compound & space group & case & theory & remark & result \\
\hline
H-covered Ru(0001) (1 ML, fcc sites) & - & bis(ethylcyclopentadienyl)ruthenium adsorbed, supercell area of 1.01 nm² & transition-state theory on optB88-vdW//r²SCAN+rVV10 & not checked against measurements; another reaction may be faster & Arrhenius activation energy for molecular desorption (250 °C) 1.00 eV; lg(k$_{des}$/s⁻¹), molecular desorption, T = 150 °C 4.9; lg(k$_{des}$/s⁻¹), molecular desorption, T = 250 °C 7.2; lg(k$_{des}$/s⁻¹), molecular desorption, T = 350 °C 8.8; lg(k$_{des}$/s⁻¹), molecular desorption, T = 450 °C 9.9 \\
Si–N bond cleavage by F⁻ in the silicon nitride cluster model Si(NH$_{2}$)F$_{2}$-N(SiH$_{3}$)$_{2}$ in aqueous solution & - & 3 extra explicit H2O, [etchant] = 1 M, associative pathway & PBE0-D3(BJ)/SMD//B3LYP-D4 & this method missed its lab check; in ωB97M-V/SMD it lies below a neighboring minimum, so is no barrier from that side & ΔG(TS3, H transfer) vs. separated reactants at 25 °C 20.4 kJ mol⁻¹ \\
a-In–Ga–Zn–O with cation ratio In:Ga:Zn = 2:1:1 & - & H atom (neighbours Ga at 1.62 Å (which has 3 O), Zn at 1.99 Å (4 O); nearest O at 2.55 and 2.68 Å) at an O vacancy holding one H (charge +1; as H on metal; the missing O was bonded to 2 Ga and 1 Zn; nearest metals Ga at 1.8 Å, Zn at 1.9 Å, Ga at 2.6 Å, Ga at 2.7 Å and Ga at 3.7 Å) & HSE06 on r²SCAN geometries & such values missed their lab check, which had only other elements; a learned potential made the glass & ²H quadrupolar coupling constant (C_Q) 0.058 MHz; η$_{Q}$ 0.29 \\
monoclinic InGaZnO$_{4}$ & #10 & Sn–vacancy defect pair (SnIn–VGa), Ga and Zn ordered in rows, charge -2, on the In site with 6 O at 2.17 to 2.23 Å, atom: O with 1 Ga at 1.81 Å and 2 Zn at 1.89 to 2.00 Å, 2.2 Å from the defect & r²SCAN & - & ground-state q$_{Bader}$(O) -1.27 e; Δq$_{Bader}$(O) relative to the pristine bulk 0.03 e \\
rock salt ZnO with Cd on 50% of the cation sites & - & stress-free, one quasi-random Zn24Cd24O48 cell & HSE06 on r²SCAN+rVV10 geometries & this method missed its lab check; an electronic state is unsure & calculated band gap E$_{g}$ (counting any defect levels) 1.4 eV \\
TiO$_{2}$:Al (rutile, 4 Al_Ti + 2 V_O in 12 f.u.) & - & relaxed to zero stress, lowest-energy configuration sampled & PBEsol & not checked against measurements & energy relative to 0.667 rutile TiO2 + 0.167 corundum Al2O3 255.1 meV per formula unit \\
amorphous SiO$_{2}$ film surface with an areal OH density of 4.1/nm² & - & reaction O-H* + Mo(NtBu)2(NMe2)2 → O-Mo(NtBu)2(NMe2)* + HNMe2 (Mo(NtBu)2(NMe2)2 = bis(tert-butylimido)bis(dimethylamido)molybdenum) at a full inhibitor layer of trimethoxy(propyl)silane (bound by Si(nPr)(OMe)3 + H* → SiC5H13O2* + CH4O; 2.8 per nm²), less one molecule per cell,, supercell area 1.45 nm², p$_{gas}$ = 10 Pa & transition-state theory on rev-vdW-DF2//r²SCAN+rVV10 & not checked against measurements; one patch of a glass that a learned potential made; the slab has a lower form; with estimated vibrations & Arrhenius activation energy of the reaction from the adsorbed state at 250 °C 0.89 eV; common logarithm of the forward reaction rate coefficient (per second, from the adsorbed state) at 250 °C 1.3; log10(k_−1/s⁻¹) for the reverse step at 250 °C 8.7; Arrhenius activation energy for desorption of the gaseous product at 250 °C 0.86 eV; 250 °C desorption rate constant of the gaseous product, as log10(k/s⁻¹) 11.2; log10 of the reaction probability per impingement at T = 250 °C -11.3 \\
the aqueous cleavage of the Si-N bond of Si(NH2)3-N(SiH3)2 (a cluster model of silicon nitride) by OH⁻ & - & 3 further explicit waters, etchant at 1 mol/L, associative path & ωB97M-V/SMD//B3LYP-D4 & this method missed its lab check; ωB97M-V's Si-N barriers are far below those from measured etch rates & electronic part (gas phase) of the Gibbs activation barrier at 25 °C -60.8 kJ mol⁻¹; contribution of implicit solvation to the free energy of activation at 25 °C 52.7 kJ mol⁻¹; zero-point component ΔE$_{ZPE}$ of the Gibbs activation energy at 25 °C 12.0 kJ mol⁻¹; thermal enthalpy component of the free energy barrier at 25 °C -2.6 kJ mol⁻¹; -TΔS term in the Gibbs free energy barrier at 25 °C 59.5 kJ mol⁻¹ \\
wurtzite GaN & P63mc & interstitial Na & r²SCAN & - & net atomic charge of Na from Bader analysis, defect charge state +1 0.79 e \\
freestanding (001)-oriented HfO$_{2}$ thin film 2 cation layers thick, cut from the ferroelectric orthorhombic Pca2_1 phase & - & polar axis [001], coverage of 2 H$_{2}$O per 26 Å² on each face, with 1 H⁺ per 26 Å² shifted from the positive face to the negative face & HSE06 on r²SCAN+rVV10 geometries & this method missed its lab check; sensitive to the arrangement of H; the k-mesh can miss a band edge & ionisation potential from the bulk valence band maximum at the positively polarised face 6.77 eV; bulk-referenced IP on the negative side of the polarization 6.89 eV \\
gas-phase reaction Ir(iPr-amd)3 + H2O → Ir(OH)(iPr-amd)2 + HiPr-amd & - & iPr-amd: N,N'-diisopropylacetamidinato & ωB97M-V//PBE0-D3(BJ) & not checked against measurements; the saddle lies below the separated products; the barrier from the reactants' complex may be much higher & apparent enthalpy barrier of the single step at 298 K, relative to infinitely separated reactants 85.0 kJ mol⁻¹; Gibbs free energy of activation at 298 K and 1 bar (one step, relative to separated reactants) 131 kJ mol⁻¹; Gibbs free energy of activation at 500 K and 1 bar (one step, relative to separated reactants) 163 kJ mol⁻¹; Gibbs free energy of activation at 700 K and 1 bar (one step, relative to separated reactants) 195 kJ mol⁻¹ \\
water-induced Ge–O bond scission in aqueous Ge(OH)$_{2}$F-OGe(OH)$_{3}$ (a molecular model of GeO$_{2}$) & - & +3 explicit H2O, pure H2O, associative & ωB97M-V/C-PCM//B3LYP-D4 & this method missed its lab check & ΔG$_{RC}$ relative to isolated reactants (T = 25 °C) 5.5 kJ mol⁻¹; free energy of the Ge–O bond-forming transition state TS1 relative to the isolated reactants at 25 °C 13.0 kJ mol⁻¹; ΔG of the first intermediate (adduct) vs. separated reactants at 25 °C 7.9 kJ mol⁻¹; Gibbs free energy change from the separated reactants to the second intermediate, an adduct, at 25 °C 7.3 kJ mol⁻¹; ΔG(TS3, H transfer) vs. separated reactants at 25 °C 4.9 kJ mol⁻¹; relative free energy ΔG of the adduct INT3 at 25 °C with the separated reactants as reference 8.8 kJ mol⁻¹ \\
amorphous SiO$_{2}$ with one OH group per six Si atoms (Si$_{36}$O$_{75}$H$_{6}$ model) & - & reaction Si-O + NH3 → Si-NH2 + H-O of one molecule with one Si-O bond, scissile bond of 1.62 Å chosen to give a low-energy product, attacked Si center 4-fold coordinated by O, departing O 2-fold by Si with a bond angle of 152° & transition-state theory on r²SCAN+rVV10 & not checked against measurements; the glass is a bond-switching model; rough, as the saddle's unstable mode wasn't resolved; no tunnelling or back reaction & pre-exponential factor including the ZPE term at 25 °C (log10 of the value in s⁻¹) 11.5; log10 of the rate constant in s⁻¹ from the pre-reaction complex at 400 °C 0.1; lg r at 400 °C (reaction frequency r per bond in s⁻¹, gas uptake equilibrated at 1 bar) -1.4; pre-exponential factor including the ZPE term at 400 °C (log10 of the value in s⁻¹) 11.4; log10 of the rate constant in s⁻¹ from the pre-reaction complex at 900 °C 4.8; lg r at 900 °C (reaction frequency r per bond in s⁻¹, gas uptake equilibrated at 1 bar) 1.2 \\
dissociation of an isolated LuF$_{3}$ molecule into LuF$_{2}$ and F⁻ upon capture of a free electron & - & - & r²SCAN-D4//ωB97X-D3(BJ) & not checked against measurements & E$_{th}$ (thermochemical, 0 K) 3.14 eV \\
reaction Mo(PhEt)* + O* → Mo(cyclo[C(CHCH3)CHCHCHCHCH])* + OH* on Mo(111) & - & PhEt: ethylbenzene & optB88-vdW//rev-vdW-DF2 & this method puts whole depositions too far uphill & reaction energy with each species adsorbed separately 0.36 eV \\
Ti on Ru's site in amorphous Ru80P20 & - & mean over sites & PBEsol on r²SCAN geometries & not checked against measurements; a learned potential made the glass; sites were chosen for an easy hop of the host's atom & impurity–vacancy binding energy with a neighboring V_Ru (positive values mean attraction) 0.21 eV; migration energy for exchange with a neighbouring Ru vacancy 0.29 eV \\
gas-phase reaction ZrCl3(NHiPr) → ZrCl3 + NHiPr & - & - & a collision-limit estimate on PBE0-D3(BJ) & not checked against measurements & common logarithm of an upper bound on the high-pressure-limit rate constant in s⁻¹ at 200 °C -23.7; common logarithm of an upper bound on the high-pressure-limit rate constant in s⁻¹ at 300 °C -16.1; common logarithm of an upper bound on the high-pressure-limit rate constant in s⁻¹ at 400 °C -10.8 \\
the reaction Mo((CH3)3CN)2(N(CH3)2)2* → Mo(CH3C(CH2)(CH3)N)((CH3)3CN)(N(CH3)2)2* + H* on Si-terminated hexagonal MoSi2(10-11) & - & - & rev-vdW-DF2 & a lower path, on which other bonds change too, may exist & d$_{TS}$(C-H), breaking bond 1.41 Å; ν‡ (magnitude of the imaginary frequency, fixed slab) 1220 cm^-1; transition-state net Bader charge of the adsorbate -2.33 e; ΔE$_{ZPE}$‡ for the forward reaction -0.25 eV \\
restructured clean β-Ga$_{2}$O$_{3}$(010) after O-to-Cl exchange of 0.7 O nm⁻² at 2 Cl per O removed & - & cell area 1.37 nm² & r²SCAN+rVV10 & a rebuilt layer, which a real surface needn't reach & average Bader charge on added Cl atoms coordinated to 2 Ga -0.58 e; average Cl–Ga bond length of added Cl bonded to 2 Ga 2.377 Å \\
cubic Y2O3 & Ia-3 & vacancy of O next to a vacancy of Y, in its lowest form at each charge & HSE06 & the supercell may bias an open shell's anisotropy; not checked against measurements & lowest eigenvalue of the elastic dipole tensor in charge state -2, with the Fermi level at the VBM (positive for lattice expansion) 5.5 eV; median eigenvalue of P$_{ij}$ for q = -2 and E$_{F}$ = E$_{v}$ (positive = lattice expansion) 7.7 eV; largest principal value of the elastic dipole tensor in charge state -2 with the Fermi level at the VBM (positive for lattice expansion) 15.4 eV \\
dimerized Si(100)-(2×1) surface saturated with one H atom per dimer atom & - & reaction Si-H* + SiH3Me → Si-SiH2Me* + H2 (SiH3Me = methylsilane), supercell area of 1.18 nm² & r²SCAN+rVV10 & this method missed its lab check on barriers & ΔE‡ (from the adsorbed state) 2.36 eV; E$_{TS}$ − E(separated reactants) 2.12 eV \\
SO$_{2}$ adsorbed on the hydroxylated monoclinic ZrO$_{2}$ ($\bar{1}$11) surface (4.5 bridging OH/nm²) & - & molecular adsorption, coverage 0.75 nm⁻² & r²SCAN+rVV10 & a bond of the surface opens & Bader charge on the adsorbate (net, positive for electron loss) -0.17 e; vacuum energy level shift on adsorption 0.08 eV \\
single sulfur atom substituted into the tungsten lattice 3.1 Å beneath the (100) face & - & - & rev-vdW-DF2 & this method missed its lab check on pure metals & substitution energy of S for W (S referenced to gas-phase H$_{2}$S minus H$_{2}$, W to solid W) 1.90 eV; E$_{segr}$ from a like site at 4.6 Å depth to this site (negative if exothermic) -0.72 eV \\
pseudomorphic Ni on Cu(100) & - & 3 monolayers & r²SCAN+rVV10 & - & Φ 4.97 eV; shortest bond from the contact layer to a substrate Cu atom 2.48 Å; Bader charge q per atom, first atomic layer -0.03 e; magnitude of the Hirshfeld spin moment per top-layer atom 0.78 μ_B; first moment of the top layer's d-projected DOS relative to E$_{F}$ -1.57 eV \\